Relaxed structures from a DFT study of interstitial O near the interface of Al2O3 on Al0.25Ga0.75N(0001)

They can include metastable forms and reference structures, such as a clean host or a free molecule. Learned potentials proposed many of the starting structures, and made any amorphous part.

A periodic cell (Al71Ga56H4N75O80, charge -1, net moment 1 μB), relaxed in r2SCAN:
286
Lattice="11.4785 0 0 -0.4415 11.47 0 -0.3357 -0.4538 23.5157" pbc="T T T"
N 3.486 0.892 0.025
N 5.575 3.186 0.051
N 2.526 4.009 0.123
N 10.947 4.806 0.115
N 7.845 5.503 0.079
N 0.797 10.099 0.068
N 0.351 1.691 0.198
N 8.722 2.406 0.162
N 4.71 6.299 0.203
N 6.919 8.603 0.195
N 6.531 0.172 0.321
N 1.732 7.09 0.279
N 10.039 7.854 0.335
N 3.946 9.337 0.258
N 9.11 10.93 0.333
Al 5.167 1.464 0.73
Ga 2.177 2.188 0.719
Ga 10.473 3.018 0.749
Ga 7.347 3.727 0.692
Ga 4.315 4.476 0.765
Ga 1.216 5.262 0.802
Ga 9.571 6.009 0.814
Ga 6.535 6.771 0.781
Al 3.483 7.581 0.84
Ga 2.561 10.629 0.759
Ga 10.952 11.347 0.806
Al 8.278 0.726 0.882
Ga 0.352 8.361 0.854
Ga 8.664 9.1 0.902
Al 5.66 9.844 0.862
N 5.157 1.396 2.674
N 2.137 2.172 2.698
N 10.502 2.975 2.704
N 7.384 3.731 2.69
N 4.3 4.495 2.726
N 6.509 6.802 2.737
N 3.383 7.562 2.729
N 5.648 9.896 2.749
N 2.537 10.67 2.721
N 8.226 0.686 2.76
N 1.224 5.308 2.757
N 9.599 6.018 2.768
N 0.381 8.309 2.795
N 8.712 9.094 2.819
N 10.934 11.375 2.75
Al 6.488 0.186 3.339
Al 3.426 0.934 3.331
Ga 5.623 3.198 3.317
Ga 2.532 3.979 3.339
Ga 3.854 9.365 3.344
Ga 0.349 1.703 3.352
Ga 8.721 2.479 3.352
Ga 10.935 4.75 3.381
Ga 7.818 5.506 3.359
Ga 4.738 6.287 3.35
Al 1.669 7.047 3.373
Ga 10.055 7.81 3.385
Ga 6.938 8.581 3.405
Ga 0.793 10.118 3.395
Ga 9.148 10.895 3.393
N 6.503 0.176 5.237
N 3.382 0.893 5.246
N 0.286 1.722 5.309
N 8.762 2.477 5.309
N 5.625 3.216 5.273
N 2.52 3.976 5.29
N 10.904 4.705 5.34
N 7.79 5.545 5.311
N 4.776 6.314 5.306
N 1.645 7.034 5.269
N 10.014 7.837 5.336
N 3.819 9.383 5.293
N 0.803 10.124 5.34
N 9.15 10.836 5.344
N 6.971 8.559 5.355
Ga 8.266 0.681 5.924
Ga 5.154 1.429 5.89
Ga 2.073 2.189 5.935
Ga 7.395 3.734 5.918
Ga 4.297 4.506 5.885
Ga 1.198 5.255 5.948
Ga 9.583 6.024 5.927
Al 6.51 6.804 5.912
Ga 3.408 7.577 5.914
Ga 0.327 8.322 5.939
Al 8.713 9.084 5.934
Ga 5.612 9.863 5.91
Al 2.53 10.627 5.918
Ga 11.367 -0.084 5.958
Al 10.479 2.958 5.95
N 5.135 1.441 7.831
N 4.238 4.492 7.821
N 6.509 6.802 7.798
N 8.727 9.094 7.829
N 2.543 10.593 7.813
N -0.086 -0.057 7.912
N 8.263 0.706 7.878
N 2.023 2.22 7.906
N 10.464 2.902 7.86
N 7.414 3.7 7.866
N 1.218 5.223 7.918
N 9.588 6.008 7.867
N 3.407 7.612 7.862
N 0.324 8.305 7.885
N 5.559 9.864 7.852
Ga 5.601 3.231 8.427
Ga 4.734 6.293 8.42
Ga 6.936 8.612 8.449
Ga 6.477 0.185 8.483
Ga 3.369 0.915 8.484
Al 0.293 1.683 8.538
Al 8.714 2.447 8.477
Al 2.535 3.963 8.46
Ga 10.876 4.716 8.517
Ga 7.811 5.519 8.486
Ga 1.657 7.043 8.517
Ga 10.033 7.787 8.513
Al 3.831 9.364 8.468
Ga 0.78 10.087 8.529
Ga 9.167 10.882 8.505
N 5.565 3.262 10.347
N 4.74 6.264 10.333
N 6.432 0.193 10.425
N 3.335 0.877 10.436
N 8.726 2.465 10.362
N 2.597 3.962 10.357
N 7.777 5.535 10.434
N 6.906 8.694 10.382
N 3.827 9.392 10.36
N 9.183 10.882 10.448
N 0.251 1.673 10.482
N 10.837 4.691 10.486
N 1.671 7.012 10.488
N 10.034 7.753 10.455
N 0.816 10.033 10.487
Ga 1.201 5.183 10.905
Ga 5.103 1.499 10.994
Ga 2.043 2.206 11.016
Ga 7.346 3.714 10.951
Al 4.322 4.536 10.964
Ga 6.465 6.862 10.984
Ga 3.476 7.576 11.011
Ga 8.721 9.104 11.004
Al 5.558 9.914 10.988
Ga 8.234 0.675 11.073
Al 10.407 2.925 11.065
Al 2.525 10.588 11.075
Ga -0.089 -0.197 11.189
Ga 9.505 6.01 11.196
Ga 0.317 8.244 11.15
H 8.21 0.641 12.604
O 4.571 4.676 12.699
O 1.129 4.947 12.733
O 6.567 7.378 12.746
O 5.286 9.974 12.723
O 4.748 1.913 12.792
O 7.259 3.415 12.78
O 3.893 7.459 12.799
O 9.066 8.966 12.819
O 2.548 10.791 12.85
O 1.821 2.336 12.938
O 10.356 2.982 12.886
O 8.973 6.141 13.028
O 0.238 7.851 13.037
O -0.263 10.699 12.988
Al 0.503 3.498 13.643
Al 8.127 7.684 13.569
Al 5.586 3.422 13.737
Al 5.283 8.393 13.691
Al 3.287 1.936 13.843
Al 8.664 2.9 13.812
Al 0.877 6.358 13.79
Al 4.1 6.014 13.896
Al 4.112 10.833 13.858
Al 10.565 9.158 13.964
Al 1.128 11.08 14.176
O 8.72 1.287 14.602
O -0.364 5.441 14.637
O 2.438 6.169 14.666
O 5.587 0.42 14.848
Al 9.339 5.755 14.814
O 7.013 8.659 14.752
O 3.139 0.498 14.935
O 4.082 3.034 14.9
O 4.191 9.395 14.859
O 5.002 4.883 15.035
O 5.094 7.079 14.973
O 9.604 7.65 15.001
O 0.49 0.789 15.062
O 6.78 2.894 15.098
O 9.029 4.017 15.081
O 0.736 9.587 15.115
O 9.515 10.228 15.118
Al 10.203 0.48 15.232
O 0.802 3.359 15.379
Al 7.083 1.099 15.459
O 7.527 5.93 15.594
Al 8.049 9.608 15.851
Al 6.544 7.355 16.04
Al 7.485 4.181 16.221
Al -0.111 4.768 16.332
Al 4.544 0.819 16.365
Al 2.386 6.349 16.433
O 7.316 11.058 16.446
Al 4.418 3.906 16.509
Al 4.047 9.064 16.544
Al 0.572 1.945 16.553
O 10.324 1.319 16.759
O 2.546 8.107 16.754
Al 1.01 9.1 16.781
O 9.767 5.738 16.856
O 0.777 6.136 16.924
Al 9.651 7.51 16.923
O 8.013 8.249 17.006
O 6.178 1.369 17.065
O 3.852 2.3 17.197
O 5.987 4.356 17.341
O 3.296 5.121 17.323
O 5.346 8.035 17.278
O 10.826 8.792 17.323
O 3.971 10.694 17.316
O -0.173 3.436 17.566
O 8.534 3.733 17.687
Al 7.18 0.325 17.961
O 1.509 1.319 17.976
Al 9.639 2.406 17.955
O 1.585 9.814 18.37
Al 9.093 5.266 18.577
O 8.513 1.135 18.675
Al 3.328 2.267 18.856
O 9.732 7.154 18.905
Al 5.074 7.603 18.97
Al 10.281 9.214 18.996
Al 1.531 -0.068 19.09
Al 5.91 4.542 19.107
O 5.915 10.736 19.115
Al 2.937 5.235 19.228
O 8.692 10.04 19.246
Al 4.094 10.594 19.21
O -0.622 10.93 19.19
Al 0.299 3.378 19.341
O 2.126 3.593 19.252
O 4.664 5.936 19.345
O 3.753 8.752 19.312
O 1.7 6.58 19.386
O 3.398 0.543 19.496
O 10.586 2.073 19.488
O 10.656 4.86 19.525
Al 1.959 8.384 19.54
Al 9.867 0.409 19.578
O 4.81 3.192 19.607
O 7.553 5.139 19.615
Al -0.165 6.593 19.707
Al 7.111 9.62 19.733
O 6.51 8.022 19.829
O 0.134 8.45 19.974
O 1.58 -0.335 21.03
O 0.545 3.53 21.234
O 3.042 5.054 21.187
O 3.995 10.553 21.214
O 9.31 0.543 21.308
O 6.715 1.986 21.252
Al 5.229 2.853 21.449
O 5.805 4.687 21.445
O 2.052 8.6 21.367
Al 3.18 0.385 21.549
O 3.4 2.207 21.458
O 8.936 3.769 21.488
Al 7.599 5.059 21.527
O 10.83 6.305 21.477
O 7.228 9.694 21.511
O 8.022 6.856 21.629
O 4.829 7.572 21.614
O 10.019 9.206 21.632
Al 0.476 9.528 21.63
Al 2.24 3.566 21.747
Al 10.594 4.477 21.704
Al 8.338 2.044 21.78
Al 4.471 5.824 21.842
Al 6.627 8.005 21.763
Al 3.677 8.938 21.902
Al 9.633 7.471 22.021
Al 8.746 10.405 22.027
H 0.008 1.215 22.692
H 6.22 -0.299 22.81
H 1.358 6.658 22.774

A periodic cell (Al71Ga56H4N75O80, charge +1, net moment 1 μB), relaxed in HSE06:
286
Lattice="11.4785 0 0 -0.4415 11.47 0 -0.3357 -0.4538 23.5157" pbc="T T T"
N 3.487 0.888 0.026
N 5.572 3.182 0.053
N 2.527 4.001 0.132
N 10.944 4.798 0.126
N 7.835 5.496 0.076
N 0.8 10.095 0.072
N 0.354 1.686 0.21
N 8.716 2.399 0.161
N 4.706 6.29 0.215
N 6.915 8.596 0.198
N 6.53 0.165 0.328
N 1.728 7.083 0.292
N 10.034 7.849 0.337
N 3.942 9.33 0.261
N 9.112 10.925 0.341
Al 5.169 1.46 0.732
Ga 2.179 2.182 0.729
Ga 7.343 3.72 0.69
Ga 10.468 3.007 0.751
Ga 4.315 4.465 0.775
Ga 1.216 5.256 0.809
Ga 9.562 6.005 0.808
Ga 6.533 6.767 0.785
Al 3.481 7.576 0.849
Ga 2.562 10.625 0.763
Ga 10.953 11.342 0.812
Al 8.276 0.72 0.887
Ga 0.348 8.358 0.855
Ga 8.659 9.098 0.905
Al 5.658 9.838 0.868
N 5.161 1.397 2.679
N 2.142 2.174 2.713
N 10.5 2.971 2.705
N 7.386 3.73 2.694
N 4.302 4.493 2.742
N 6.509 6.804 2.742
N 3.388 7.567 2.736
N 2.541 10.672 2.726
N 8.229 0.686 2.768
N 1.225 5.307 2.77
N 9.592 6.022 2.764
N 0.377 8.318 2.795
N 8.71 9.096 2.824
N 5.647 9.895 2.756
N 10.937 11.375 2.756
Al 6.491 0.186 3.341
Al 3.434 0.932 3.333
Ga 0.349 1.702 3.346
Ga 5.629 3.194 3.317
Ga 2.536 3.981 3.347
Ga 4.74 6.292 3.347
Ga 3.856 9.371 3.348
Ga 8.721 2.478 3.352
Ga 10.922 4.75 3.361
Ga 7.814 5.507 3.356
Al 1.669 7.061 3.36
Ga 10.054 7.813 3.377
Ga 6.939 8.583 3.407
Ga 0.797 10.124 3.397
Ga 9.152 10.894 3.393
N 6.508 0.182 5.247
N 3.398 0.896 5.255
N 0.295 1.727 5.309
N 8.769 2.478 5.318
N 5.636 3.213 5.282
N 2.524 3.988 5.326
N 10.886 4.712 5.321
N 7.785 5.549 5.315
N 4.779 6.323 5.31
N 1.65 7.067 5.256
N 10.018 7.846 5.332
N 3.827 9.39 5.305
N 0.812 10.142 5.347
N 6.973 8.567 5.363
N 9.16 10.845 5.35
Ga 8.272 0.683 5.922
Ga 5.166 1.431 5.902
Ga 2.08 2.172 5.909
Al 10.489 2.962 5.936
Ga 7.406 3.737 5.915
Ga 4.328 4.516 5.864
Ga 1.167 5.296 5.872
Ga 9.574 6.039 5.909
Al 6.511 6.814 5.912
Ga 3.416 7.587 5.909
Ga 0.325 8.347 5.925
Al 8.718 9.093 5.927
Ga 5.619 9.873 5.913
Al 2.54 10.633 5.924
Ga 11.373 -0.072 5.961
N 4.258 4.495 7.825
N 1.17 5.29 7.834
N 6.504 6.812 7.809
N 8.736 9.109 7.828
N 2.558 10.611 7.832
N -0.067 -0.031 7.927
N 8.274 0.708 7.885
N 5.15 1.449 7.863
N 2.053 2.23 7.907
N 10.496 2.912 7.859
N 7.429 3.703 7.874
N 9.578 6.031 7.857
N 3.418 7.618 7.873
N 0.323 8.342 7.879
N 5.571 9.881 7.865
Al 2.492 4.024 8.175
Ga 5.622 3.234 8.44
Ga 4.736 6.293 8.426
Ga 6.947 8.627 8.435
Ga 6.495 0.192 8.503
Ga 3.392 0.924 8.511
Al 0.333 1.703 8.548
Al 8.744 2.446 8.453
Ga 10.86 4.734 8.462
Ga 7.811 5.529 8.467
Ga 1.653 7.083 8.472
Ga 10.037 7.807 8.497
Al 3.848 9.375 8.469
Ga 0.795 10.112 8.531
Ga 9.186 10.892 8.496
O 2.26 4.323 9.973
N 8.806 2.447 10.339
N 5.673 3.242 10.383
N 7.765 5.537 10.425
N 4.763 6.26 10.36
N 6.933 8.711 10.375
N 3.857 9.378 10.37
N 9.213 10.881 10.448
N 6.468 0.198 10.468
N 3.398 0.828 10.49
N 0.326 1.688 10.521
N 10.766 4.716 10.459
N 1.66 7.095 10.463
N 10.046 7.768 10.453
N 0.842 10.066 10.503
N 2.992 3.684 10.919
Ga 7.468 3.69 10.931
Ga 0.956 5.421 10.917
Ga 5.144 1.496 11.045
Ga 6.5 6.905 10.972
Ga 3.486 7.579 10.993
Ga 8.736 9.115 11.014
Al 5.585 9.909 11.005
Ga 8.284 0.677 11.066
Al 10.464 2.928 11.056
Al 4.662 4.589 11.139
Al 2.566 10.548 11.117
Ga -0.083 -0.2 11.203
Ga 9.461 6.045 11.179
Ga 0.308 8.312 11.156
Ga 2.072 1.978 11.258
H 8.337 0.692 12.605
O 1.215 4.96 12.666
O 6.607 7.39 12.734
O 5.307 9.935 12.742
O 7.373 3.307 12.757
O 3.898 7.467 12.788
O 9.092 8.947 12.829
O 4.736 2.035 12.854
O 10.426 2.97 12.873
O 4.942 4.802 12.868
O 2.577 10.771 12.905
O 8.988 6.111 13.016
O 0.262 7.834 13.037
O -0.241 10.71 13.003
O 1.855 2.334 13.111
Al 8.165 7.654 13.58
Al 5.75 3.338 13.686
Al 0.504 3.569 13.7
Al 5.338 8.337 13.721
Al 8.785 2.823 13.776
Al 4.07 6.056 13.838
Al 0.892 6.348 13.792
Al 4.144 10.773 13.878
Al 3.355 2.129 14.049
Al 10.59 9.157 13.98
Al 1.148 11.114 14.201
O -0.328 5.297 14.542
O 8.739 1.254 14.638
O 2.463 6.119 14.64
O 5.599 0.414 14.832
Al 9.36 5.697 14.795
O 6.998 8.579 14.772
O 4.191 3.492 14.875
O 4.259 9.33 14.889
O 3.179 0.602 14.991
O 5.132 6.832 14.954
O 9.642 7.587 14.984
O 0.49 0.755 15.122
O 6.757 2.892 15.115
O 9.056 3.95 15.056
O 0.757 9.595 15.114
O 9.507 10.178 15.139
Al 10.21 0.426 15.293
O 0.862 3.336 15.422
Al 7.101 1.066 15.471
O 7.546 5.854 15.537
Al 8.039 9.543 15.87
Al 6.551 7.251 16.036
Al 7.536 4.144 16.203
Al -0.096 4.73 16.33
Al 4.575 0.733 16.391
Al 2.397 6.336 16.415
O 7.313 11.009 16.444
Al 0.574 1.922 16.591
Al 4.377 3.836 16.621
Al 4.062 9.024 16.579
O 2.552 8.085 16.728
O 10.334 1.293 16.797
O 9.784 5.675 16.797
O 0.758 6.168 16.782
Al 1.01 9.072 16.773
Al 9.681 7.453 16.917
O 8.023 8.156 16.983
O 6.193 1.329 17.064
O 3.838 2.236 17.145
O 5.954 4.408 17.243
O 3.28 5.092 17.294
O 5.348 7.956 17.251
O 10.824 8.767 17.309
O 3.991 10.65 17.328
O -0.175 3.418 17.573
O 8.521 3.709 17.681
Al 7.195 0.283 17.969
O 1.538 1.326 18.023
Al 9.637 2.39 17.975
O 1.574 9.787 18.358
Al 9.097 5.243 18.576
O 8.515 1.113 18.673
Al 3.266 2.22 18.824
O 9.738 7.082 18.85
Al 5.077 7.583 18.967
Al 10.301 9.226 18.974
Al 1.544 -0.099 19.11
Al 5.897 4.545 19.07
O 5.925 10.704 19.118
O 2.116 3.588 19.23
O 8.699 10.015 19.222
Al 4.106 10.562 19.243
O -0.616 10.93 19.185
Al 2.935 5.214 19.258
O 4.653 5.918 19.305
O 1.679 6.555 19.341
O 3.747 8.726 19.279
Al 0.293 3.367 19.36
O 3.411 0.512 19.486
O 10.58 2.063 19.499
O 4.786 3.194 19.532
O 10.653 4.837 19.517
Al 1.947 8.359 19.533
Al 9.868 0.398 19.587
O 7.537 5.117 19.585
Al -0.183 6.571 19.713
Al 7.128 9.595 19.745
O 6.502 8.011 19.829
O 0.115 8.423 19.96
O 1.592 -0.359 21.024
O 6.708 1.999 21.231
O 0.55 3.533 21.236
O 3.043 5.041 21.183
O 3.987 10.522 21.208
O 9.295 0.527 21.305
O 3.404 2.199 21.435
Al 5.22 2.853 21.423
O 5.789 4.676 21.424
O 2.044 8.574 21.352
O 8.93 3.763 21.487
Al 7.587 5.042 21.523
O 10.808 6.289 21.47
O 7.245 9.668 21.512
Al 3.185 0.37 21.558
O 8.015 6.839 21.619
O 4.82 7.552 21.608
O 10.026 9.197 21.636
Al 0.475 9.513 21.639
Al 10.587 4.464 21.722
Al 8.324 2.036 21.781
Al 2.242 3.555 21.761
Al 6.622 7.989 21.77
Al 4.467 5.808 21.864
Al 3.665 8.913 21.91
Al 9.622 7.461 22.026
Al 8.751 10.394 22.039
H 0.014 1.209 22.707
H 6.223 -0.311 22.82
H 1.361 6.652 22.788

A periodic cell (Al71Ga56H4N75O80, charge +2), relaxed in HSE06:
286
Lattice="11.4785 0 0 -0.4415 11.47 0 -0.3357 -0.4538 23.5157" pbc="T T T"
N 3.483 0.888 0.03
N 5.569 3.181 0.06
N 2.525 4 0.139
N 10.942 4.796 0.133
N 7.832 5.495 0.079
N 0.798 10.092 0.074
N 0.352 1.684 0.216
N 8.713 2.398 0.164
N 4.704 6.287 0.222
N 6.912 8.594 0.2
N 6.527 0.163 0.329
N 1.724 7.079 0.298
N 10.031 7.848 0.34
N 3.938 9.327 0.261
N 9.11 10.924 0.344
Al 5.167 1.458 0.73
Ga 2.177 2.181 0.732
Ga 7.341 3.719 0.689
Ga 10.464 3.005 0.75
Ga 4.313 4.463 0.78
Ga 1.214 5.253 0.814
Ga 9.558 6.004 0.808
Ga 6.532 6.766 0.784
Al 3.477 7.575 0.848
Ga 2.56 10.622 0.761
Ga 10.951 11.339 0.811
Al 8.273 0.718 0.886
Ga 0.345 8.356 0.855
Ga 8.656 9.097 0.905
Al 5.655 9.836 0.866
N 5.157 1.394 2.68
N 2.138 2.174 2.724
N 10.494 2.969 2.708
N 7.382 3.729 2.697
N 6.506 6.803 2.744
N 3.384 7.566 2.738
N 2.537 10.668 2.727
N 8.225 0.684 2.77
N 4.295 4.491 2.755
N 1.222 5.303 2.783
N 9.587 6.02 2.767
N 0.373 8.316 2.798
N 8.706 9.094 2.825
N 5.643 9.892 2.757
N 10.933 11.372 2.757
Al 6.487 0.183 3.337
Al 3.433 0.926 3.326
Ga 0.34 1.697 3.338
Ga 8.715 2.475 3.349
Ga 5.628 3.189 3.309
Ga 4.738 6.295 3.338
Ga 3.853 9.37 3.343
Ga 2.53 3.978 3.353
Ga 10.914 4.747 3.357
Ga 7.809 5.506 3.354
Al 1.665 7.061 3.357
Ga 10.049 7.811 3.373
Ga 6.936 8.582 3.404
Ga 0.793 10.122 3.392
Ga 9.147 10.892 3.388
N 6.503 0.18 5.247
N 3.397 0.888 5.252
N 0.282 1.721 5.306
N 8.762 2.476 5.321
N 5.634 3.208 5.281
N 10.875 4.709 5.323
N 7.778 5.547 5.319
N 4.778 6.329 5.308
N 1.646 7.069 5.258
N 10.013 7.843 5.334
N 3.824 9.387 5.305
N 0.807 10.14 5.347
N 9.153 10.842 5.35
N 2.517 3.984 5.37
N 6.969 8.567 5.365
Ga 4.343 4.523 5.833
Ga 8.267 0.679 5.917
Ga 5.163 1.427 5.895
Ga 2.067 2.143 5.883
Al 10.48 2.958 5.93
Ga 7.402 3.734 5.911
Ga 1.145 5.309 5.856
Ga 9.565 6.039 5.905
Al 6.51 6.816 5.909
Ga 3.413 7.588 5.903
Ga 0.318 8.348 5.919
Al 8.714 9.091 5.922
Ga 5.615 9.871 5.908
Al 2.536 10.625 5.919
Ga 11.363 -0.08 5.954
N 4.259 4.505 7.809
N 1.166 5.284 7.839
N 6.501 6.814 7.81
N 8.734 9.106 7.827
N 2.553 10.608 7.831
N -0.074 -0.037 7.925
N 8.268 0.706 7.886
N 5.141 1.45 7.861
N 2.04 2.216 7.898
N 10.487 2.908 7.86
N 7.415 3.702 7.881
N 9.574 6.026 7.86
N 3.416 7.617 7.874
N 0.32 8.335 7.879
N 5.566 9.883 7.865
Al 2.487 4.006 8.002
Al 8.732 2.444 8.446
Ga 5.606 3.234 8.423
Ga 10.856 4.728 8.449
Ga 4.735 6.3 8.423
Ga 6.945 8.633 8.429
Ga 6.489 0.193 8.498
Ga 3.386 0.919 8.499
Al 0.321 1.695 8.537
Ga 7.804 5.529 8.46
Ga 1.653 7.078 8.458
Ga 10.033 7.804 8.491
Al 3.846 9.376 8.465
Ga 0.79 10.107 8.521
Ga 9.179 10.89 8.491
O 2.498 4.321 9.942
N 8.786 2.452 10.335
N 5.599 3.255 10.382
N 7.749 5.533 10.425
N 4.774 6.286 10.363
N 6.936 8.729 10.371
N 3.854 9.387 10.369
N 9.209 10.883 10.446
N 6.458 0.209 10.467
N 3.386 0.843 10.485
N 0.316 1.689 10.514
N 10.771 4.702 10.455
N 1.671 7.081 10.453
N 10.048 7.759 10.453
N 0.841 10.062 10.497
N 3.027 3.726 10.907
Ga 7.457 3.691 10.934
Ga 0.871 5.499 10.972
Ga 6.511 6.937 10.971
Ga 3.494 7.594 11.003
Ga 8.737 9.119 11.018
Al 5.583 9.919 11.008
Ga 8.276 0.674 11.068
Ga 5.134 1.487 11.062
Al 10.45 2.917 11.06
Al 2.561 10.548 11.116
Ga -0.092 -0.214 11.207
Al 4.724 4.66 11.193
Ga 9.439 6.05 11.188
Ga 0.303 8.322 11.162
Ga 2.047 1.946 11.264
H 8.335 0.692 12.605
O 7.354 3.294 12.748
O 1.256 4.961 12.659
O 6.614 7.404 12.735
O 5.305 9.95 12.744
O 3.908 7.476 12.791
O 9.105 8.939 12.827
O 4.725 2.042 12.852
O 10.419 2.968 12.869
O 4.968 4.818 12.908
O 2.575 10.774 12.897
O 8.983 6.105 13.016
O 0.279 7.811 13.027
O -0.235 10.694 12.998
O 1.867 2.369 13.085
Al 8.172 7.655 13.591
Al 5.746 3.326 13.71
Al 0.486 3.582 13.707
Al 5.353 8.359 13.734
Al 8.768 2.817 13.783
Al 0.915 6.349 13.824
Al 4.089 6.081 13.858
Al 4.138 10.786 13.887
Al 10.591 9.146 13.995
Al 3.348 2.129 14.059
Al 1.149 11.099 14.205
O -0.32 5.269 14.509
O 8.74 1.244 14.631
O 2.488 6.113 14.646
O 5.597 0.429 14.834
Al 9.366 5.692 14.801
O 7.012 8.59 14.774
O 4.201 3.477 14.884
O 4.265 9.343 14.894
O 3.177 0.593 14.98
O 9.059 3.949 15.05
O 5.147 6.857 14.964
O 9.66 7.583 14.974
O 0.496 0.754 15.109
O 6.778 2.889 15.113
O 0.755 9.577 15.109
O 9.512 10.178 15.141
Al 10.215 0.428 15.291
O 0.879 3.331 15.417
Al 7.107 1.06 15.48
O 7.552 5.858 15.536
Al 8.047 9.55 15.881
Al 6.566 7.26 16.049
Al 7.541 4.147 16.209
Al -0.084 4.729 16.327
Al 4.583 0.736 16.403
Al 2.413 6.344 16.422
O 7.314 11.011 16.451
Al 0.584 1.921 16.592
Al 4.377 3.833 16.632
Al 4.074 9.031 16.587
O 0.756 6.199 16.711
O 2.566 8.09 16.727
O 10.341 1.303 16.788
O 9.799 5.669 16.776
Al 1.014 9.06 16.775
Al 9.694 7.446 16.922
O 8.036 8.152 16.978
O 6.199 1.334 17.068
O 3.837 2.232 17.147
O 5.957 4.407 17.242
O 3.274 5.087 17.296
O 5.359 7.964 17.259
O 10.825 8.768 17.308
O 3.996 10.655 17.334
O -0.157 3.424 17.57
O 8.531 3.713 17.678
Al 7.197 0.288 17.98
O 1.544 1.321 18.018
Al 9.645 2.392 17.974
O 1.573 9.783 18.356
Al 9.099 5.24 18.583
O 8.523 1.117 18.671
Al 3.267 2.218 18.83
O 9.739 7.064 18.837
Al 5.078 7.584 18.975
Al 10.307 9.239 18.971
Al 1.549 -0.101 19.11
Al 5.897 4.546 19.074
O 5.928 10.706 19.126
O 2.119 3.586 19.235
O 8.702 10.015 19.221
O -0.613 10.937 19.182
Al 2.935 5.212 19.267
O 4.651 5.917 19.302
O 1.673 6.551 19.323
O 3.747 8.727 19.282
Al 4.11 10.562 19.254
Al 0.298 3.368 19.365
O 3.411 0.51 19.49
O 10.587 2.065 19.494
O 4.785 3.193 19.531
O 10.656 4.833 19.517
Al 1.945 8.356 19.533
Al 9.872 0.402 19.591
O 7.538 5.113 19.586
Al -0.187 6.569 19.718
Al 7.132 9.596 19.75
O 6.505 8.011 19.832
O 0.11 8.419 19.957
O 1.592 -0.363 21.025
O 6.706 1.998 21.233
O 0.55 3.532 21.242
O 3.04 5.044 21.186
O 3.985 10.52 21.212
O 9.297 0.528 21.307
O 3.404 2.199 21.438
Al 5.218 2.852 21.422
O 5.786 4.675 21.424
O 2.04 8.567 21.351
O 8.93 3.762 21.491
Al 7.586 5.041 21.524
O 10.805 6.287 21.473
O 7.247 9.667 21.516
Al 3.182 0.369 21.561
O 8.014 6.837 21.621
O 4.819 7.549 21.609
O 10.027 9.196 21.639
Al 0.473 9.511 21.641
Al 10.587 4.461 21.728
Al 8.322 2.035 21.782
Al 2.241 3.554 21.766
Al 6.622 7.988 21.771
Al 4.466 5.807 21.869
Al 3.662 8.909 21.91
Al 9.62 7.461 22.03
Al 8.752 10.395 22.041
H 0.014 1.21 22.712
H 6.22 -0.313 22.821
H 1.355 6.644 22.795
